Computed values

Formula	Symmetry	Case	Method	Remark	Average electron effective mass [m₀]	measured
zinc-blende AlAs	F4̄3m	-1.5% uniaxial strain along [111]	GGA-PBEsol	doubtful: the result may have an error that comes from the set-up or the analysis	0.31	unstrained AlAs (zincblende, F-43m): electron mass 0.35 m_e (X minimum)
tetragonal ordered In₀.₅Ga₀.₂₅Sc₀.₂₅N	I4̄	+1.6% biaxial strain in the (100) plane	GGA-PBEsol	-	0.27	-
Zr2S3Se	-	sheet	LDA (VWN)	doubtful	1.39	-
rhombohedral KO₃I	-	-	r²SCAN	-	0.46	-